Calculations on La2PdPt3Sb4 in P-4m2 with r2SCAN yield a La 5d PDOS per atom integrated over occupied states of 2.1, an occupied La 5d band centre relative to EF of -2.66 eV, a La 4f PDOS per atom integrated over occupied states of 0.2, an occupied La 4f band centre relative to EF of -1.79 eV, a Pd 4d PDOS per atom integrated over occupied states of 9.4 and an occupied Pd 4d band centre relative to EF of -3.27 eV.
With r2SCAN, we obtain for rhombohedral Ba2CaMg16 in No. 160 a Ba 5p PDOS per atom integrated over occupied states of 6.0 and an occupied Ba 5p band centre relative to EF of -13.87 eV.
With r2SCAN, we obtain for triclinic FrZnBP2O8 in No. 2 a Zn 3d PDOS per atom integrated over occupied states of 9.9, an occupied Zn 3d band centre relative to the VBM of -3.52 eV, a B 2p PDOS per atom integrated over occupied states of 1.1, an occupied B 2p band centre relative to the VBM of -6.75 eV, a P 3p PDOS per atom integrated over occupied states of 1.1 and an occupied P 3p band centre relative to the VBM of -5.28 eV.
With r2SCAN, we obtain for ThCr2Si2-type PrNi2As2 in No. 139 an As 4p PDOS per atom integrated over occupied states of 3.7 and an occupied As 4p band centre relative to EF of -4.57 eV.